Calculated properties

crystal	space group	functional	remark	result
Al₂Ga₃As₂Sb₃	R3m, No. 160	DFT-PBEsol	-	stiffness matrix element C33 117.9 GPa; stiffness matrix element C44 30.09 GPa; ν_VRH 0.256; H_V (empirical estimate) 5.190 GPa; longitudinal sound velocity v_l (polycrystalline) 4.609 km s⁻¹; speed of sound (shear waves, polycrystal) 2.639 km s⁻¹
Gd6TeO12	R-3	DFT-PBEsol	-	stiffness matrix element C33 247.1 GPa; stiffness matrix element C44 70.44 GPa; maximum spin magnetic moment on a single atom 6.835 μB; ν_VRH 0.300; longitudinal sound velocity v_l (polycrystalline) 5.472 km s⁻¹; speed of sound (shear waves, polycrystal) 2.923 km s⁻¹
Hf₃Se₂	I4/mmm, No. 139	HSE06+D3(BJ)	-	stiffness matrix element C33 104.6 GPa; stiffness matrix element C44 70.15 GPa; ν_VRH 0.200
Au₃Sc₂Y	P4/mmm, No. 123	DFT-PBEsol	-	stiffness matrix element C33 162.0 GPa; stiffness matrix element C44 41.19 GPa; orientationally averaged unscreened plasma frequency 4.931 eV; ω_p (basal plane) 5.465 eV; c-axis Drude plasma frequency 3.634 eV; bulk resistivity × MFP, directional mean 10.97 10⁻¹⁶ Ω m²
VHf₃C₄	I4/mmm, No. 139	DFT-PBEsol	-	stiffness matrix element C33 550.2 GPa; stiffness matrix element C44 171.2 GPa; ν_VRH 0.205; longitudinal sound velocity v_l (polycrystalline) 6.639 km s⁻¹; speed of sound (shear waves, polycrystal) 4.045 km s⁻¹; Θ_D (elastic) 590.9 K
VZr₅N₆	P3̄m1, No. 164	DFT-PBEsol	not the ground state; doubtful	stiffness matrix element C33 439.8 GPa; stiffness matrix element C44 197.1 GPa; ν_VRH 0.262; longitudinal sound velocity v_l (polycrystalline) 8.129 km s⁻¹; speed of sound (shear waves, polycrystal) 4.615 km s⁻¹; Θ_D (elastic) 682.1 K
NiNb₅	P4/mmm, No. 123	HSEsol	-	stiffness matrix element C33 272.1 GPa; stiffness matrix element C44 13.80 GPa; ν_VRH 0.439; longitudinal sound velocity v_l (polycrystalline) 5.067 km s⁻¹; speed of sound (shear waves, polycrystal) 1.671 km s⁻¹; Θ_D (elastic) 223.6 K
Nb6CN2	P-31m	DFT-HSE06	-	stiffness matrix element C33 470.8 GPa; stiffness matrix element C44 147.1 GPa; ν_VRH 0.294; longitudinal sound velocity v_l (polycrystalline) 7.471 km s⁻¹; speed of sound (shear waves, polycrystal) 4.037 km s⁻¹; Θ_D (elastic) 564.6 K
AlSr₃PO₃	P6₃/mmc, No. 194	DFT-PBEsol	-	stiffness matrix element C33 80.92 GPa; stiffness matrix element C44 17.06 GPa; ν_VRH 0.257; longitudinal sound velocity v_l (polycrystalline) 4.824 km s⁻¹; speed of sound (shear waves, polycrystal) 2.759 km s⁻¹; Θ_D (elastic) 330.1 K
SnGe₇C₂	I4̄m2, No. 119	DFT (LDA)	-	stiffness matrix element C33 157.1 GPa; stiffness matrix element C44 60.73 GPa; ν_VRH 0.273; H_V (empirical estimate) 7.369 GPa; longitudinal sound velocity v_l (polycrystalline) 5.122 km s⁻¹; speed of sound (shear waves, polycrystal) 2.861 km s⁻¹
barium thioaluminate	I422, No. 97	PBEsol+SOC	-	stiffness matrix element C33 107.3 GPa; stiffness matrix element C44 21.26 GPa; ν_VRH 0.257; longitudinal sound velocity v_l (polycrystalline) 4.587 km s⁻¹; speed of sound (shear waves, polycrystal) 2.623 km s⁻¹; Θ_D (elastic) 297.9 K
ZnRu₃Si₂	P4/mmm, No. 123	DFT-PBEsol	-	stiffness matrix element C33 362.5 GPa; stiffness matrix element C44 95.00 GPa; orientationally averaged unscreened plasma frequency 6.207 eV; ω_p (basal plane) 6.814 eV; c-axis Drude plasma frequency 4.767 eV; bulk resistivity × MFP, directional mean 7.842 10⁻¹⁶ Ω m²